Calculated properties

At the BEEF-vdW on rev-vdW-DF2 geometries level, an ordered monolayer of the carboxylic acid C8H8O2 (R-COOH → RCOO* + H*, R = benzyl, H* on a surface anion) on bare rutile SnO2(110) (3.11 molecules per nm², 2 per cell) (remark: this kind of calculation missed its lab check; sensitive to the slab's thickness; such changes were mostly too negative) shows a change in work function on coating (the step in the vacuum level, with no band bending) of -1.51 eV.